{"compound": "ordered Mg0.5Zn0.5O", "space_group": "P4mm, #99", "system": "+1.5% uniaxial strain along [001]", "method": "rigid-ion Morse (force field)", "energy relative to the unstrained cell [meV/atom]": 1.492, "uniaxial stress, positive in tension [GPa]": 3.324}